First-principles data

formula, method, remark, result
Al0.1875Ga0.8125As0.625P0.375/AlP on GaP(001), HSE06 with spin–orbit coupling, -, electron barrier from the first layer into the second -0.524 eV; hole barrier from the first layer into the second 0.980 eV; calculated first layer's gap 1.748 eV; calculated second layer's gap 2.204 eV
AgZn on AlP(001), r²SCAN, -, interface energy 0.83 J/m²
"Al₂O₃ with a crystalline MoNbN₂ overlayer, interfacial oxygen 7 nm⁻²", r²SCAN, a learned potential made the glass; this method failed its lab check, effective work function 5.994 eV
β-Ga₂O₃/β-Al₁.₂₅In₀.₂₅Ga₀.₅O₃ heterostructure on a (2̄01) β-Ga₂O₃ substrate, a dielectric-dependent hybrid with spin–orbit coupling, -, electron barrier from the first layer into the second 0.778 eV; calculated first layer's gap 5.050 eV; calculated second layer's gap 5.958 eV
MgAu on top of ZnO(0001), r2SCAN with HSE06 band edges, this method failed its lab check, electron barrier -0.69 eV; hole barrier 3.19 eV
Ta₂Se on top of 3C-SiC(100), r2SCAN with HSE06 band edges, this method failed its lab check, electron barrier -0.28 eV; hole barrier 2.50 eV
film of MoP₂(010) on GaTe(201̄), r2SCAN+rVV10, this method failed a lab check: work of separation, work of separation 0.25 J/m²
film of YScO₃(110) on BaNiO₃(101̄0), r2SCAN+rVV10, -, work of separation 1.13 J/m²; shortest distance across 2.35 Å; interface dipole 1.03 eV
Al₂O₃ with a Sb₃Tc overlayer, r²SCAN, a learned potential made the glass, work function of the parted electrode 4.431 eV; unrelaxed work of separation 0.244 J/m²
TiZn₂ on top of AlN(0001), r2SCAN with HSE06 band edges, this method failed its lab check, electron barrier 2.63 eV; hole barrier 2.98 eV
PbI₂/W₀.₇₅Mo₀.₂₅S₂ heterobilayer, r2SCAN+rVV10 with HSE06 band edges, this method failed a lab check: barrier for holes, hole barrier from the lower sheet into the upper 0.831 eV
film of Sr₃P₂O₈(011̄2) on CuAlS₂(110), r2SCAN+rVV10, -, work of separation 1.18 J/m²; shortest distance across 1.80 Å; interface dipole -2.32 eV